{"formula": "tantalum diboride (TaB2)", "sg": "P6/mmm", "case": "fluorine interstitial (F_i), 1 bar F2 atmosphere, in the absence of compound formation", "xc": "RPBE on rescaled r2SCAN geometries", "remark": "not checked against measurements; the real crystal is probably full of vacancies, unlike this ideal one", "log10 of the fluorine solubility (atoms per host atom) at 100 °C": -54.9, "log10 of the fluorine solubility (atoms per host atom) at 400 °C": -32.5, "log10 of the fluorine solubility (atoms per host atom) at 800 °C": -22.0}
{"formula": "pentatitanium trisilicide (Ti5Si3)", "sg": "P63/mcm", "case": "fluorine interstitial (F_i), 1 bar F2 atmosphere, in the absence of compound formation", "xc": "r²SCAN", "remark": "not checked against measurements; beyond the dilute limit, so only a formal value", "log10 of the fluorine solubility (atoms per host atom) at 100 °C": 52.3, "log10 of the fluorine solubility (atoms per host atom) at 400 °C": 26.9, "log10 of the fluorine solubility (atoms per host atom) at 800 °C": 15.1}